DFT results

formula; space group; system; functional; remark; result
KSrAs; P4/nmm; on the lattice of KSrSb; DFT (r2SCAN); -; "directionally averaged hole effective mass (harmonic mean) 1.220 mₑ; median energy of optical excitations 3.332 eV"
calcium hexafluorotitanate; Fm-3m, cubic; +2% biaxial strain in the (001) plane, other dimensions held; hybrid DFT (HSE06); doubtful; directionally averaged hole effective mass (harmonic mean) 5.241 mₑ